First-principles data

At the MACE-MPA-0 (machine-learned potential) level, the (11$\bar{2}$0) Al$_2$NP surface in No. 156 (3.5 Å thick film) shows a γ$_{surf}$ of 0.62 J m⁻².

According to GGA-PBEsol, the (100) HfTiO$_4$ surface in No. 31 (3.9 Å thick film) has a γ$_{surf}$ of 0.50 J m⁻².

At the PET-OMAD-S (machine-learned potential) level, the (010) orthorhombic PdSi surface (5.2 Å thick film) shows a γ$_{surf}$ of 1.49 J m⁻².

At the PET-MAD-S 1.6 (machine-learned potential) level, the (110) TaRu$_2$Al surface in No. 123 (6.6 Å thick film) shows a γ$_{surf}$ of 2.78 J m⁻².

According to r²SCAN, the (010) Ta$_2$WMo$_2$ surface in No. 69 (4.6 Å thick film) (remark: doubtful: it includes the strain energy of another functional's geometry) has a γ$_{surf}$ of 2.86 J m⁻².

According to SevenNet-0 (machine-learned potential), the (100) In$_3$PAsSb surface in No. 44 (6.6 Å thick film) has a γ$_{surf}$ of 0.38 J m⁻².

According to SevenNet-0 (machine-learned potential), the (001) FeCo$_3$ surface in No. 10 (8.1 Å thick film) has a γ$_{surf}$ of 1.95 J m⁻².

At the RPBE level, the (010) AlIn$_5$As$_6$ surface in No. 8 (19.1 Å thick film) (remark: doubtful: it includes the strain energy of another functional's geometry) shows a γ$_{surf}$ of 0.36 J m⁻².

At the PET-MAD-S 1.6 (machine-learned potential) level, the (11$\bar{2}$0) AgInTe$_2$ surface in No. 160 (4.7 Å thick film) shows a γ$_{surf}$ of 0.19 J m⁻².

At the rSCAN level, the (100) In$_2$Ga$_3$N$_2$As$_3$ surface in No. 44 (5.8 Å thick film) (remark: doubtful: it includes the strain energy of another functional's geometry) shows a γ$_{surf}$ of 0.79 J m⁻².

According to GGA-PBEsol, the (100) InBi surface in No. 129 (9.9 Å thick film) (remark: doubtful: it includes the strain energy of another functional's geometry) has a γ$_{surf}$ of 0.47 J m⁻².

At the GGA-PBEsol level, the (001) TiTaSi$_4$ surface in No. 13 (8.3 Å thick film) shows a γ$_{surf}$ of 2.69 J m⁻².

According to DFT-LDA, the (001) Li$_2$MnCoAs$_2$ surface in No. 115 (18.7 Å thick film) (remark: doubtful: it includes the strain energy of another functional's geometry) has a γ$_{surf}$ of 0.44 J m⁻².

At the SevenNet-l3i5 (machine-learned potential) level, the (010) surface of AlBN2 in Cm (4.1 Å film) shows a γ$_{surf}$ of 1.90 J m⁻².

According to GGA-PBEsol, the (110) PbBi surface in No. 123 (7.5 Å thick film) (remark: doubtful: it includes the strain energy of another functional's geometry) has a γ$_{surf}$ of 0.51 J m⁻².

At the PET-OMAD-S+D3(BJ) (machine-learned potential) level, the (110) β-HgS surface in No. 216 (8.3 Å thick film) shows a γ$_{surf}$ of 0.44 J m⁻².

According to GGA-PBEsol, the (010) Nb$_2$O$_5$ surface in No. 59 (19.3 Å thick film) has a γ$_{surf}$ of 0.71 J m⁻².

According to GGA-PBEsol, the (11$\bar{2}$0) AgRu surface in No. 187 (8.1 Å thick film) has a γ$_{surf}$ of 1.62 J m⁻².

According to DFT-LDA, the (10$\bar{1}$0) Ru surface (4.6 Å thick film) has a γ$_{surf}$ of 3.42 J m⁻².

According to LAK, the (110) AlSb surface (4.4 Å thick film) (remark: doubtful: it includes the strain energy of another functional's geometry) has a γ$_{surf}$ of 0.55 J m⁻².

According to MACE-MPA-0 (machine-learned potential), the (11-20) surface of CoPdNi in P3m1 (3.9 Å film) has a γ$_{surf}$ of 1.85 J m⁻².

According to PET-OMat-S (machine-learned potential), the (11$\bar{2}$0) CdZnSe$_2$ surface in No. 160 (4.1 Å thick film) has a γ$_{surf}$ of 0.20 J m⁻².

At the r²SCAN level, the (10$\bar{1}$0) hexagonal close-packed La surface (12.7 Å thick film) (remark: doubtful: it includes the strain energy of another functional's geometry) shows a γ$_{surf}$ of 0.77 J m⁻².

According to PET-OMat-S (machine-learned potential), the (110) surface of rock-salt TiC in Fm-3m (10.7 Å film) has a γ$_{surf}$ of 3.35 J m⁻². Experiment gives TiC (Fm-3m) a mean surface energy of 1.19 J/m² (polycrystal).